Relaxed structures from a DFT study of Pd at the coincidence interface of Ru(0001) with Ti-terminated TiN(111)

They can include metastable forms and reference structures, such as a clean host or a free molecule. Learned potentials proposed many of the starting structures, and made any amorphous part.

A periodic cell (N39PdRu95Ti52), relaxed in r2SCAN with the first 42 atoms held:
187
Lattice="10.8172 0 0 -5.4086 9.368 0 5.4086 -3.1227 22.3658" pbc="T T T"
N 11.245 -1.65 18.346
N 12.058 1.209 18.323
N 4.123 1.935 18.346
N 9.988 3.342 18.346
N 8.332 -2.351 18.398
N 14.12 -0.964 18.357
N 6.186 -0.238 18.398
N 9.146 0.509 18.357
N 7.038 2.648 18.37
N 2.091 4.081 18.357
N 4.997 4.837 18.37
N 7.913 5.509 18.37
N 0.021 6.216 18.398
Ti 4.906 -1.505 19.528
Ti 7.875 -0.608 19.528
Ti 10.822 0.037 19.503
Ti 2.873 0.724 19.503
Ti 5.772 1.468 19.542
Ti 11.661 2.865 19.503
Ti 6.649 4.332 19.535
Ti 9.567 5.004 19.542
Ti 1.758 5.74 19.528
Ti 4.608 6.523 19.542
Ti 12.869 -2.195 19.551
Ti 8.705 2.208 19.551
Ti 3.782 3.613 19.551
Ru 5.323 3.512 21.736
Ru 8.022 3.593 21.736
Ru 6.603 5.89 21.736
Ru 10.685 -1.152 21.754
Ru 13.416 -1.059 21.762
Ru 3.972 1.2 21.754
Ru 6.758 1.179 21.762
Ru 9.415 1.167 21.762
Ru 12.058 1.209 21.77
Ru 2.526 3.518 21.762
Ru 10.7 3.578 21.754
Ru 3.865 5.813 21.762
Ru 9.325 6.002 21.762
Ru 8.022 -1.197 21.864
Ru 5.342 -1.083 21.864
Ru 1.175 5.907 21.864
Ru 5.277 0.406 1.53
Ru 7.974 0.437 1.53
Ru 3.951 2.762 1.55
Ru 6.638 2.766 1.521
Ru -0.083 5.108 1.53
Ru 2.612 5.132 1.53
Ru 5.297 5.125 1.522
Ru 8.009 5.106 1.523
Ru -1.46 7.428 1.53
Ru 1.239 7.455 1.514
Ru 3.933 7.483 1.531
Ru 2.589 0.4 1.585
Ru 10.681 0.445 1.586
Ru 1.265 2.784 1.586
Ru 9.356 2.783 1.551
Ru 6.636 7.453 1.551
Ru 6.641 -0.357 3.645
Ru 5.3 1.98 3.645
Ru 7.993 1.994 3.643
Ru -1.461 4.342 3.646
Ru 3.949 4.335 3.644
Ru 6.646 4.332 3.642
Ru -2.819 6.668 3.644
Ru -0.107 6.673 3.645
Ru 2.588 6.681 3.644
Ru 5.283 6.674 3.646
Ru 1.228 -0.36 3.673
Ru 3.949 -0.373 3.661
Ru 9.329 -0.348 3.66
Ru -0.118 2.002 3.673
Ru 2.602 1.986 3.672
Ru 1.252 4.349 3.661
Ru 2.593 0.416 5.795
Ru 5.299 0.428 5.816
Ru 7.989 0.444 5.816
Ru 10.685 0.432 5.795
Ru 1.245 2.784 5.793
Ru 3.963 2.769 5.811
Ru 6.65 2.778 5.82
Ru 9.34 2.794 5.81
Ru -0.118 5.122 5.816
Ru 2.603 5.114 5.815
Ru 5.294 5.107 5.821
Ru 7.989 5.117 5.819
Ru -1.476 7.444 5.816
Ru 6.631 7.438 5.81
Ru 1.237 7.457 5.822
Ru 3.934 7.452 5.816
Ru 3.935 -0.368 7.921
Ru 12.024 -0.362 7.875
Ru 6.654 -0.349 7.926
Ru 9.333 -0.34 7.923
Ru 2.609 1.973 7.874
Ru 5.317 1.984 7.931
Ru 8.017 2.015 7.931
Ru 10.704 2.02 7.874
Ru 1.252 4.339 7.919
Ru 3.948 4.303 7.93
Ru 9.341 4.361 7.93
Ru -0.125 6.686 7.924
Ru 2.582 6.664 7.924
Ru 5.271 6.656 7.931
Ru 7.964 6.683 7.932
Ru 6.644 4.333 7.958
Ru 2.527 0.381 9.965
Ru 10.68 0.506 9.967
Ru 1.302 2.752 9.961
Ru 5.273 0.382 10.061
Ru 8.016 0.469 10.095
Ru 3.969 2.657 10.066
Ru 6.692 2.777 10.096
Ru 9.431 2.86 10.067
Ru -0.069 5.125 10.059
Ru 2.605 5.074 10.095
Ru 5.269 5.069 10.093
Ru 7.966 5.155 10.095
Ru -1.517 7.461 10.096
Ru 3.904 7.493 10.06
Ru 6.525 7.486 10.067
Pd 1.234 7.457 10.186
Ti 4.999 -1.419 12.336
Ti 7.907 -0.733 12.336
Ti 10.834 -0.097 12.303
Ti 2.988 0.796 12.302
Ti 5.846 1.486 12.279
Ti 8.696 2.139 12.291
Ti 0.729 2.923 12.303
Ti 3.734 3.658 12.291
Ti 6.652 4.332 12.301
Ti 9.519 5.054 12.28
Ti 1.639 5.776 12.336
Ti 4.592 6.453 12.28
Ti 7.527 7.197 12.291
N 12.52 -0.467 13.436
N 10.38 1.646 13.436
N 2.464 2.443 13.435
N 9.567 -1.215 13.479
N 4.588 0.261 13.48
N 7.469 0.945 13.492
N 5.389 3.152 13.465
N 8.303 3.826 13.465
N 0.389 4.578 13.48
N 3.311 5.316 13.492
N 6.261 6.013 13.464
N -1.644 6.731 13.492
N 1.243 7.454 13.493
Ti 12.06 1.208 14.633
Ti 11.237 -1.677 14.672
Ti 3.325 -0.951 14.671
Ti 6.226 -0.239 14.679
Ti 9.149 0.484 14.671
Ti 4.151 1.939 14.671
Ti 7.051 2.639 14.678
Ti 9.971 3.362 14.671
Ti 2.07 4.091 14.67
Ti 4.984 4.83 14.679
Ti 7.915 5.524 14.677
Ti 0.004 6.247 14.678
Ti 2.906 6.984 14.679
N 12.901 -2.159 15.912
N 4.987 -1.438 15.935
N 7.894 -0.712 15.935
N 10.816 0.006 15.899
N 2.905 0.733 15.899
N 5.807 1.452 15.922
N 8.721 2.162 15.911
N 11.639 2.886 15.898
N 3.736 3.621 15.911
N 6.65 4.331 15.916
N 9.565 5.041 15.922
N 1.66 5.775 15.935
N 4.579 6.501 15.923
Ti 6.65 -1.914 17.198
Ti 9.563 -1.19 17.168
Ti 12.484 -0.47 17.151
Ti 4.565 0.247 17.168
Ti 7.471 0.97 17.162
Ti 10.392 1.679 17.151
Ti 2.482 2.418 17.152
Ti 5.385 3.139 17.159
Ti 8.315 3.831 17.157
Ti 0.412 4.568 17.169
Ti 3.329 5.301 17.162
Ti 6.251 6.022 17.157
Ti 9.151 6.722 17.162

A periodic cell (N39PdRu95Ti52), relaxed in r2SCAN with the first 42 atoms held:
187
Lattice="10.8172 0 0 -5.4086 9.368 0 5.4086 -3.1227 22.3658" pbc="T T T"
N 11.245 -1.65 18.346
N 12.058 1.209 18.323
N 4.123 1.935 18.346
N 9.988 3.342 18.346
N 8.332 -2.351 18.398
N 14.12 -0.964 18.357
N 6.186 -0.238 18.398
N 9.146 0.509 18.357
N 7.038 2.648 18.37
N 2.091 4.081 18.357
N 4.997 4.837 18.37
N 7.913 5.509 18.37
N 0.021 6.216 18.398
Ti 4.906 -1.505 19.528
Ti 7.875 -0.608 19.528
Ti 10.822 0.037 19.503
Ti 2.873 0.724 19.503
Ti 5.772 1.468 19.542
Ti 11.661 2.865 19.503
Ti 6.649 4.332 19.535
Ti 9.567 5.004 19.542
Ti 1.758 5.74 19.528
Ti 4.608 6.523 19.542
Ti 12.869 -2.195 19.551
Ti 8.705 2.208 19.551
Ti 3.782 3.613 19.551
Ru 5.323 3.512 21.736
Ru 8.022 3.593 21.736
Ru 6.603 5.89 21.736
Ru 10.685 -1.152 21.754
Ru 13.416 -1.059 21.762
Ru 3.972 1.2 21.754
Ru 6.758 1.179 21.762
Ru 9.415 1.167 21.762
Ru 12.058 1.209 21.77
Ru 2.526 3.518 21.762
Ru 10.7 3.578 21.754
Ru 3.865 5.813 21.762
Ru 9.325 6.002 21.762
Ru 8.022 -1.197 21.864
Ru 5.342 -1.083 21.864
Ru 1.175 5.907 21.864
Ru 5.28 0.406 1.53
Ru 7.976 0.436 1.53
Ru 3.954 2.762 1.547
Ru 6.641 2.766 1.529
Ru 9.36 2.781 1.549
Ru -0.081 5.107 1.533
Ru 2.615 5.131 1.532
Ru 5.3 5.124 1.52
Ru 8.012 5.105 1.521
Ru -1.456 7.427 1.532
Ru 1.242 7.455 1.505
Ru 3.937 7.482 1.533
Ru 6.639 7.453 1.55
Ru 2.591 0.4 1.583
Ru 10.685 0.446 1.585
Ru 1.268 2.782 1.585
Ru 5.306 1.978 3.643
Ru 7.998 1.992 3.643
Ru 3.954 4.335 3.65
Ru 6.652 4.332 3.639
Ru -2.812 6.666 3.644
Ru -0.101 6.671 3.648
Ru 2.593 6.68 3.646
Ru 5.288 6.673 3.646
Ru 1.234 -0.362 3.671
Ru 3.957 -0.374 3.652
Ru 6.646 -0.36 3.653
Ru 9.335 -0.351 3.652
Ru -0.111 2.002 3.671
Ru 2.609 1.985 3.67
Ru -1.454 4.342 3.652
Ru 1.257 4.349 3.655
Ru 2.601 0.415 5.792
Ru 5.304 0.425 5.818
Ru 8 0.439 5.814
Ru 10.698 0.434 5.793
Ru 1.256 2.779 5.792
Ru 3.969 2.767 5.807
Ru 6.659 2.778 5.812
Ru 9.351 2.789 5.805
Ru -0.111 5.118 5.824
Ru 2.611 5.111 5.821
Ru 5.304 5.107 5.815
Ru 7.997 5.115 5.815
Ru -1.466 7.445 5.819
Ru 6.64 7.437 5.811
Ru 1.245 7.458 5.825
Ru 3.943 7.451 5.819
Ru 3.947 -0.366 7.915
Ru 12.039 -0.364 7.876
Ru 9.353 -0.345 7.911
Ru 2.62 1.971 7.875
Ru 5.331 1.975 7.909
Ru 8.025 2.011 7.909
Ru 10.716 2.018 7.875
Ru 1.259 4.332 7.912
Ru 3.967 4.302 7.941
Ru 6.658 4.331 7.933
Ru 9.347 4.354 7.945
Ru -0.114 6.679 7.94
Ru 2.598 6.661 7.939
Ru 5.282 6.654 7.929
Ru 7.979 6.678 7.928
Ru 6.662 -0.341 7.955
Ru 2.554 0.375 9.967
Ru 10.701 0.496 9.959
Ru 1.314 2.756 9.962
Ru 5.286 0.344 10.098
Ru 8.053 0.423 10.079
Ru 3.962 2.658 10.066
Ru 9.474 2.841 10.083
Ru -0.033 5.143 10.069
Ru 2.604 5.09 10.075
Ru 5.287 5.09 10.107
Ru 7.984 5.174 10.1
Ru -1.488 7.454 10.071
Ru 1.247 7.451 10.06
Ru 3.893 7.494 10.059
Ru 6.55 7.485 10.066
Pd 6.713 2.762 10.182
Ti 5.014 -1.429 12.329
Ti 7.878 -0.74 12.323
Ti 10.825 -0.097 12.3
Ti 2.975 0.797 12.308
Ti 5.811 1.463 12.312
Ti 8.7 2.139 12.297
Ti 0.721 2.923 12.303
Ti 3.729 3.656 12.285
Ti 6.642 4.362 12.311
Ti 9.513 5.052 12.279
Ti 1.634 5.795 12.333
Ti 4.585 6.458 12.279
Ti 7.527 7.201 12.294
N 12.513 -0.467 13.434
N 10.373 1.646 13.435
N 2.456 2.446 13.435
N 9.556 -1.215 13.475
N 4.581 0.255 13.488
N 7.458 0.944 13.488
N 5.38 3.155 13.461
N 8.299 3.829 13.465
N 0.387 4.58 13.478
N 3.306 5.319 13.488
N 6.256 6.019 13.467
N -1.644 6.729 13.489
N 1.237 7.453 13.512
Ti 12.052 1.207 14.635
Ti 11.235 -1.675 14.67
Ti 3.324 -0.95 14.667
Ti 6.221 -0.238 14.686
Ti 9.135 0.482 14.664
Ti 4.144 1.946 14.674
Ti 7.045 2.643 14.671
Ti 9.965 3.363 14.671
Ti 2.067 4.094 14.665
Ti 4.98 4.826 14.673
Ti 7.912 5.525 14.679
Ti -0.003 6.243 14.682
Ti 2.905 6.984 14.681
N 12.899 -2.157 15.912
N 4.984 -1.439 15.938
N 7.892 -0.712 15.937
N 10.811 0.006 15.898
N 2.9 0.733 15.899
N 5.804 1.454 15.923
N 8.717 2.162 15.91
N 11.636 2.888 15.898
N 3.732 3.623 15.913
N 6.647 4.331 15.916
N 9.563 5.041 15.924
N 1.658 5.775 15.936
N 4.576 6.501 15.923
Ti 6.649 -1.914 17.199
Ti 9.562 -1.188 17.167
Ti 12.484 -0.47 17.152
Ti 4.562 0.247 17.17
Ti 7.47 0.97 17.162
Ti 10.391 1.678 17.151
Ti 2.48 2.418 17.152
Ti 5.385 3.139 17.158
Ti 8.313 3.832 17.157
Ti 0.411 4.567 17.169
Ti 3.328 5.301 17.161
Ti 6.247 6.023 17.157
Ti 9.149 6.722 17.163

A periodic cell (N39PdRu95Ti52), relaxed in r2SCAN with the first 42 atoms held:
187
Lattice="10.8172 0 0 -5.4086 9.368 0 5.4086 -3.1227 22.3658" pbc="T T T"
N 11.245 -1.65 18.346
N 12.058 1.209 18.323
N 4.123 1.935 18.346
N 9.988 3.342 18.346
N 8.332 -2.351 18.398
N 14.12 -0.964 18.357
N 6.186 -0.238 18.398
N 9.146 0.509 18.357
N 7.038 2.648 18.37
N 2.091 4.081 18.357
N 4.997 4.837 18.37
N 7.913 5.509 18.37
N 0.021 6.216 18.398
Ti 4.906 -1.505 19.528
Ti 7.875 -0.608 19.528
Ti 10.822 0.037 19.503
Ti 2.873 0.724 19.503
Ti 5.772 1.468 19.542
Ti 11.661 2.865 19.503
Ti 6.649 4.332 19.535
Ti 9.567 5.004 19.542
Ti 1.758 5.74 19.528
Ti 4.608 6.523 19.542
Ti 12.869 -2.195 19.551
Ti 8.705 2.208 19.551
Ti 3.782 3.613 19.551
Ru 5.323 3.512 21.736
Ru 8.022 3.593 21.736
Ru 6.603 5.89 21.736
Ru 10.685 -1.152 21.754
Ru 13.416 -1.059 21.762
Ru 3.972 1.2 21.754
Ru 6.758 1.179 21.762
Ru 9.415 1.167 21.762
Ru 12.058 1.209 21.77
Ru 2.526 3.518 21.762
Ru 10.7 3.578 21.754
Ru 3.865 5.813 21.762
Ru 9.325 6.002 21.762
Ru 8.022 -1.197 21.864
Ru 5.342 -1.083 21.864
Ru 1.175 5.907 21.864
Ru 5.275 0.408 1.53
Ru 7.973 0.438 1.541
Ru 3.95 2.763 1.55
Ru 6.635 2.766 1.52
Ru 9.354 2.783 1.549
Ru -0.086 5.109 1.532
Ru 2.609 5.134 1.532
Ru 5.295 5.126 1.521
Ru 8.007 5.106 1.522
Ru -1.462 7.429 1.531
Ru 1.237 7.456 1.502
Ru 3.931 7.484 1.532
Ru 2.586 0.402 1.585
Ru 10.679 0.447 1.584
Ru 1.262 2.783 1.586
Ru 6.634 7.455 1.55
Ru 6.636 -0.357 3.645
Ru 7.988 1.998 3.642
Ru -1.464 4.345 3.644
Ru 3.945 4.337 3.645
Ru 6.642 4.335 3.642
Ru -2.823 6.669 3.644
Ru -0.11 6.674 3.645
Ru 5.278 6.676 3.647
Ru 1.224 -0.358 3.672
Ru 3.945 -0.371 3.655
Ru 9.325 -0.348 3.652
Ru -0.121 2.004 3.676
Ru 2.599 1.988 3.672
Ru 5.296 1.981 3.65
Ru 1.248 4.351 3.655
Ru 2.584 6.683 3.653
Ru 2.584 0.42 5.793
Ru 5.29 0.428 5.818
Ru 7.983 0.445 5.817
Ru 10.681 0.436 5.792
Ru 1.236 2.781 5.794
Ru 3.959 2.77 5.813
Ru 6.643 2.783 5.812
Ru 9.336 2.798 5.805
Ru -0.123 5.125 5.819
Ru 2.594 5.12 5.819
Ru 5.29 5.111 5.819
Ru 7.983 5.119 5.819
Ru -1.481 7.447 5.819
Ru 6.624 7.442 5.812
Ru 1.227 7.459 5.816
Ru 3.93 7.457 5.819
Ru 3.922 -0.36 7.911
Ru 12.017 -0.361 7.877
Ru 6.644 -0.35 7.922
Ru 9.326 -0.34 7.902
Ru 2.601 1.979 7.875
Ru 5.315 1.983 7.94
Ru 8.01 2.026 7.91
Ru 10.687 2.023 7.889
Ru 1.24 4.338 7.908
Ru 3.942 4.308 7.927
Ru 9.336 4.363 7.931
Ru -0.135 6.686 7.941
Ru 2.576 6.669 7.949
Ru 5.264 6.66 7.935
Ru 7.958 6.684 7.933
Ru 6.636 4.336 7.955
Ru 2.523 0.388 9.959
Ru 10.686 0.488 9.975
Ru 1.291 2.766 9.961
Ru 5.242 0.353 10.069
Ru 3.955 2.663 10.067
Ru 6.67 2.808 10.095
Ru 9.428 2.88 10.085
Ru 2.585 5.082 10.071
Ru 5.263 5.079 10.086
Ru -0.053 5.151 10.063
Ru 7.965 5.158 10.095
Ru 1.216 7.448 10.068
Ru -1.511 7.472 10.081
Ru 3.872 7.485 10.089
Ru 6.522 7.491 10.074
Pd 7.989 0.479 10.158
Ti 5.02 -1.429 12.332
Ti 10.847 -0.103 12.304
Ti 2.995 0.792 12.3
Ti 5.837 1.489 12.274
Ti 8.707 2.159 12.304
Ti 0.73 2.923 12.304
Ti 3.741 3.657 12.292
Ti 6.654 4.334 12.298
Ti 9.524 5.05 12.284
Ti 1.646 5.796 12.328
Ti 4.601 6.454 12.282
Ti 7.533 7.192 12.293
Ti 7.899 -0.78 12.355
N 12.528 -0.471 13.437
N 10.384 1.644 13.436
N 2.468 2.442 13.433
N 9.569 -1.219 13.482
N 4.596 0.256 13.479
N 7.469 0.941 13.472
N 5.392 3.149 13.462
N 8.307 3.828 13.466
N 0.397 4.581 13.477
N 3.316 5.315 13.49
N 6.266 6.011 13.466
N -1.637 6.726 13.49
N 1.248 7.451 13.517
Ti 12.063 1.207 14.633
Ti 11.241 -1.679 14.673
Ti 3.331 -0.954 14.668
Ti 6.231 -0.233 14.68
Ti 9.149 0.483 14.663
Ti 4.152 1.937 14.67
Ti 7.053 2.633 14.674
Ti 9.976 3.361 14.674
Ti 2.073 4.091 14.665
Ti 4.991 4.826 14.678
Ti 7.919 5.52 14.677
Ti 0.006 6.244 14.681
Ti 2.914 6.976 14.692
N 12.905 -2.159 15.912
N 4.989 -1.438 15.936
N 7.897 -0.712 15.936
N 10.817 0.005 15.898
N 2.907 0.731 15.898
N 5.809 1.452 15.923
N 8.723 2.161 15.91
N 11.643 2.886 15.898
N 3.738 3.62 15.91
N 6.652 4.33 15.917
N 9.568 5.04 15.924
N 1.663 5.772 15.936
N 4.583 6.498 15.925
Ti 6.65 -1.914 17.2
Ti 9.565 -1.188 17.169
Ti 12.487 -0.47 17.152
Ti 4.565 0.246 17.167
Ti 7.472 0.97 17.163
Ti 10.392 1.677 17.15
Ti 2.483 2.417 17.152
Ti 5.387 3.138 17.157
Ti 8.315 3.831 17.156
Ti 0.414 4.568 17.168
Ti 3.331 5.3 17.163
Ti 6.25 6.023 17.158
Ti 9.152 6.72 17.163

A periodic cell (N39PdRu95Ti52), relaxed in r2SCAN with the first 42 atoms held:
187
Lattice="10.8172 0 0 -5.4086 9.368 0 5.4086 -3.1227 22.3658" pbc="T T T"
N 11.245 -1.65 18.346
N 12.058 1.209 18.323
N 4.123 1.935 18.346
N 9.988 3.342 18.346
N 8.332 -2.351 18.398
N 14.12 -0.964 18.357
N 6.186 -0.238 18.398
N 9.146 0.509 18.357
N 7.038 2.648 18.37
N 2.091 4.081 18.357
N 4.997 4.837 18.37
N 7.913 5.509 18.37
N 0.021 6.216 18.398
Ti 4.906 -1.505 19.528
Ti 7.875 -0.608 19.528
Ti 10.822 0.037 19.503
Ti 2.873 0.724 19.503
Ti 5.772 1.468 19.542
Ti 11.661 2.865 19.503
Ti 6.649 4.332 19.535
Ti 9.567 5.004 19.542
Ti 1.758 5.74 19.528
Ti 4.608 6.523 19.542
Ti 12.869 -2.195 19.551
Ti 8.705 2.208 19.551
Ti 3.782 3.613 19.551
Ru 5.323 3.512 21.736
Ru 8.022 3.593 21.736
Ru 6.603 5.89 21.736
Ru 10.685 -1.152 21.754
Ru 13.416 -1.059 21.762
Ru 3.972 1.2 21.754
Ru 6.758 1.179 21.762
Ru 9.415 1.167 21.762
Ru 12.058 1.209 21.77
Ru 2.526 3.518 21.762
Ru 10.7 3.578 21.754
Ru 3.865 5.813 21.762
Ru 9.325 6.002 21.762
Ru 8.022 -1.197 21.864
Ru 5.342 -1.083 21.864
Ru 1.175 5.907 21.864
Ru 5.277 0.408 1.534
Ru 7.973 0.437 1.529
Ru 6.637 2.767 1.521
Ru 9.356 2.784 1.55
Ru -0.085 5.109 1.532
Ru 2.611 5.134 1.529
Ru 5.296 5.126 1.52
Ru 8.008 5.107 1.522
Ru -1.46 7.429 1.532
Ru 1.238 7.457 1.502
Ru 3.933 7.482 1.542
Ru 6.635 7.454 1.548
Ru 2.586 0.402 1.585
Ru 10.681 0.447 1.584
Ru 1.265 2.784 1.585
Ru 3.95 2.764 1.55
Ru 5.298 1.982 3.647
Ru 7.99 1.996 3.642
Ru -1.462 4.345 3.645
Ru 3.947 4.337 3.65
Ru 6.644 4.333 3.642
Ru -2.82 6.67 3.645
Ru -0.108 6.675 3.647
Ru 2.585 6.683 3.644
Ru 5.283 6.675 3.645
Ru 1.227 -0.358 3.676
Ru 3.949 -0.37 3.655
Ru 6.638 -0.356 3.655
Ru 9.327 -0.345 3.651
Ru -0.119 2.005 3.67
Ru 2.602 1.988 3.673
Ru 1.251 4.351 3.653
Ru 2.585 0.419 5.795
Ru 5.298 0.428 5.825
Ru 7.989 0.447 5.814
Ru 10.686 0.44 5.788
Ru 1.241 2.785 5.793
Ru 3.959 2.777 5.813
Ru 6.648 2.783 5.818
Ru 9.338 2.797 5.811
Ru -0.119 5.126 5.82
Ru 2.596 5.119 5.814
Ru 5.294 5.11 5.814
Ru 7.986 5.12 5.818
Ru -1.476 7.45 5.819
Ru 6.631 7.445 5.806
Ru 1.234 7.458 5.819
Ru 3.931 7.459 5.818
Ru 3.929 -0.355 7.912
Ru 12.014 -0.359 7.887
Ru 9.332 -0.331 7.897
Ru 2.605 1.977 7.876
Ru 5.312 1.988 7.931
Ru 8.009 2.02 7.928
Ru 10.698 2.022 7.877
Ru 1.243 4.341 7.909
Ru 3.948 4.317 7.941
Ru 9.338 4.366 7.93
Ru -0.131 6.688 7.942
Ru 2.583 6.669 7.925
Ru 5.266 6.657 7.905
Ru 7.964 6.685 7.929
Ru 6.652 -0.345 7.953
Ru 6.64 4.339 7.957
Ru 2.533 0.393 9.968
Ru 10.666 0.521 9.982
Ru 1.29 2.763 9.95
Ru 5.274 0.36 10.072
Ru 7.99 0.49 10.076
Ru 3.958 2.665 10.069
Ru 6.687 2.782 10.091
Ru 9.42 2.862 10.071
Ru -0.055 5.15 10.069
Ru 2.57 5.066 10.086
Ru 5.27 5.075 10.112
Ru 7.961 5.159 10.094
Ru -1.504 7.472 10.068
Ru 1.202 7.455 10.075
Ru 6.556 7.481 10.063
Pd 3.874 7.513 10.153
Ti 5.018 -1.432 12.331
Ti 7.876 -0.732 12.322
Ti 10.846 -0.093 12.308
Ti 2.991 0.795 12.306
Ti 5.845 1.485 12.284
Ti 8.701 2.138 12.291
Ti 0.732 2.924 12.3
Ti 3.736 3.657 12.293
Ti 6.652 4.323 12.298
Ti 9.517 5.047 12.284
Ti 1.632 5.795 12.334
Ti 4.616 6.424 12.314
Ti 7.53 7.195 12.286
N 12.526 -0.47 13.437
N 10.383 1.645 13.437
N 2.465 2.444 13.435
N 9.563 -1.213 13.46
N 4.592 0.256 13.48
N 7.466 0.944 13.489
N 5.39 3.146 13.467
N 8.305 3.822 13.465
N 0.391 4.579 13.478
N 3.314 5.317 13.49
N 6.264 6.008 13.467
N -1.64 6.725 13.488
N 1.242 7.454 13.513
Ti 12.061 1.208 14.636
Ti 11.239 -1.676 14.671
Ti 3.328 -0.956 14.666
Ti 6.225 -0.238 14.684
Ti 9.149 0.477 14.662
Ti 4.151 1.937 14.672
Ti 7.053 2.637 14.679
Ti 9.975 3.359 14.673
Ti 2.075 4.096 14.666
Ti 4.987 4.821 14.688
Ti 7.912 5.522 14.676
Ti 0.002 6.243 14.683
Ti 2.911 6.985 14.679
N 12.903 -2.159 15.911
N 4.987 -1.438 15.936
N 7.896 -0.713 15.934
N 10.816 0.005 15.898
N 2.906 0.73 15.898
N 5.808 1.451 15.923
N 8.723 2.16 15.91
N 11.641 2.887 15.898
N 3.735 3.619 15.914
N 6.652 4.328 15.919
N 9.566 5.039 15.923
N 1.662 5.775 15.935
N 4.58 6.5 15.923
Ti 6.65 -1.915 17.199
Ti 9.564 -1.189 17.168
Ti 12.485 -0.471 17.151
Ti 4.564 0.246 17.169
Ti 7.472 0.969 17.162
Ti 10.391 1.677 17.15
Ti 2.482 2.418 17.152
Ti 5.387 3.138 17.158
Ti 8.315 3.832 17.157
Ti 0.413 4.566 17.169
Ti 3.329 5.301 17.164
Ti 6.251 6.023 17.157
Ti 9.152 6.721 17.164
